Simulation summary

Q: What does ωB97M-V//PBE0-D3(BJ) give for the gas-phase reaction Ti(nPr)(OMe)3 → Ti(OMe)3 + nPr?
A: The Gibbs energy change on reaction at 500 K and 1 bar is 113 kJ/mol and the Gibbs energy change on reaction at 700 K and 1 bar is 70 kJ/mol.